Simulation summary

compound, system, theory, remark, IAO partial charge on Hf in the ground state [e]
(001)Si/HfO2 structure, Hf atom (bonded to 5 O at 1.99 to 2.08 Å and 1 Cl at 2.73 Å; bonded to the added Cl; 2.5 Å into the amorphous HfO2 from the interface) at a Si dangling bond (backed by three Si) with added Cl (charge 0; at the interface) in a stack, HSE06, one small model of the interface, 1.50